- hexagonal V₅P₃ (P6₃/mcm, no. 193), neutral P-on-vanadium antisite (8-fold site), 32-atom cell: PBEsol DOS within ~0.4 eV of E_F 0.855 states/eV per atom